tetragonal MoRuK₂O₆ (P4/mmm) was studied in hybrid DFT (HSE06), where its calculated Eg equals 0.00 eV.

trigonal Mg₂Br₃I (P3m1) was studied in GW (G₀W₀@PBE), where its calculated Eg equals 4.78 eV.

Within HSEsol, rhombohedral Hg₂NCl (R3m) (at 2 GPa) is found to have a calculated Eg of 0.00 eV.

Within TPSS, AlB2N3 (Cmcm) is found to have a calculated Eg of 3.40 eV.

cubic PbCoMn (F4̄3m) was studied in DFT-PBE, where its calculated Eg equals 0.00 eV.

BiSbO4 (Cmmm) was studied in GW (G₀W₀@PBE), where its calculated Eg equals 1.64 eV.

ScTaB4 (Pmmm) was studied in MS2, where its calculated Eg equals 0.00 eV.

tetragonal SnCu₂MgTe₄ (I4̄) was studied in BLYP (remark: doubtful: so small a gap may close between the k-points), where its calculated Eg equals 0.02 eV.